[r²SCAN] Ti2Mn4Ga3C3 (space group C2/c): magnetisation = 0.83 T, spin polarisation at Fermi level = 7 %
[r²SCAN] Sr2Cu4SnGe3 (space group P-4m2): bulk modulus = 77 GPa
[r²SCAN] CaLa2Pt (space group Cmcm, orthorhombic): mean Bader basin volume (Ca) = 18.3 Å³, mean Bader basin volume (La) = 34.8 Å³, mean Bader basin volume (Pt) = 38.0 Å³
[r²SCAN] K3ScV2O8 (space group P-3m1): elastic constant (C11) = 141 GPa, elastic constant (C12) = 38.8 GPa, elastic constant (C13) = 17.1 GPa, elastic constant (C33) = 95.2 GPa, elastic constant (C44) = 19.3 GPa, elastic constant (C14) = -6.2 GPa
[r2SCAN+rVV10] CrSnS2 (space group Cm): sizes of spin moments (with spin-orbit coupling, Cr) = 2.64 μB
[r²SCAN] La2C2F (space group C2/c, monoclinic): interband ε2 (3 eV) = 4.6, interband ε2 (5 eV) = 5.0
[r²SCAN] Y3SbO3 (space group C2/m, monoclinic): energy of formation = -3.13 eV/atom
[r2SCAN+rVV10] CsAs4O6I (space group P6/mmm, hexagonal): mean electron mass = 0.45 m_e
[r²SCAN] Sc4Rh2Pd3 (space group P-3m1, trigonal): interband ε2 (3 eV) = 10, interband ε2 (5 eV) = 12
[r²SCAN] Sc5Sn3Se (space group P63/mcm, hexagonal): resistivity times mean free path along worst axis = 41.1 ×10⁻¹⁶ Ω m²
[r²SCAN] La2CuAu3Zn4 (space group P-4m2, tetragonal): plasma frequency = 4.52 eV, rms Fermi velocity = 4.55 ×10⁵ m/s, resistivity times mean free path = 12.1 ×10⁻¹⁶ Ω m², lowest plasma frequency = 3.57 eV, highest plasma frequency = 4.92 eV, resistivity times mean free path along best axis = 9.99 ×10⁻¹⁶ Ω m²
[r²SCAN] TiPdIn (space group Cmcm, orthorhombic): nearest neighbours (Pd–In) = 2.74 Å, nearest neighbours (Ti–Pd) = 2.74 Å
[r2SCAN shifted to the HSE06 gap] Na2Cr2HfS6 (space group C2/m, monoclinic): refractive index at 589 nm (perpendicular to the ab plane) = 2.45, refractive index at 589 nm (along b) = 2.95, refractive index at 589 nm (along a) = 2.97
[r²SCAN] RbV2SbO8 (space group C2/m): quadrupole coupling size (V) = 3.14 MHz, highest NQR line (V) = 0.646 MHz, field gradient Vzz (Sb) = -1.99 ×10²¹ V/m², field gradient's asymmetry (Sb) = 0.73, quadrupole coupling size (Sb) = 26.2 MHz, highest NQR line (Sb) = 7.24 MHz
[r²SCAN] Fe14RhIr (space group P4/mmm, tetragonal): density = 9.18 g/cm³
[r2SCAN+rVV10] RbAlP2S7 (space group C2, monoclinic): gap slope with pressure = -25.7 meV/GPa, calculated gap slope with log volume = 0.56 eV, calculated least direct gap slope with log volume = 0.56 eV, hydrostatic bulk modulus = 21.6 GPa